{"formula": "amorphous Si3N4 with 4.3 F and 4.3 NH per nm²", "case": "etch step F2(g) → F (on a further H) + F (on a further N), with the surface's N-H parted, which frees HF (the first reaction of F2 near the Si-N back bond of (*N)3SiF), near the site: one N that starts bonded to Si at 1.74, Si at 1.77 and Si at 1.79 Å, 1.16 nm² cell", "xc": "RPBE//r2SCAN+rVV10", "remark": "not checked against measurements; one patch of a glass that a learned potential made; one site of one small amorphous model; the surface is metastable, as it has a lower form", "adsorption energy E_ads before reaction (negative = exothermic) [eV]": -0.01}
{"formula": "α-SiO2 (cristobalite) (101) functionalized with 4.9 NH2 groups per nm²", "case": "etch step (*O)3Si(NH2) + HCl(g) → (*O)2SiCl(NH2) + *OH (HCl breaking the Si-O back bond), 1.63 nm² cell", "xc": "RPBE//r2SCAN+rVV10", "remark": "not checked against measurements; a proton is already shared or passed in the adsorbed state; the surface is metastable, as it has a lower form", "adsorption energy E_ads before reaction (negative = exothermic) [eV]": -0.35}